Within r2SCAN on HSE06 geometries, an In atom occupying a Zr lattice site (In_Zr) in baddeleyite (zirconium oxide) (charge +1, spin 1, about C1 symmetry, nucleus: Zr with 7 O at 2.08 to 2.21 Å, 3.75 Å from the atom with the most spin) (remark: a lower, rearranged state exists; the isotropic part lacks core polarization; in a test radical the isotropic part was over 25% off the all-electron value) is found to have an axial hyperfine parameter b of ⁹¹Zr (defined by A∥ = a + 2b) of -0.28 MHz.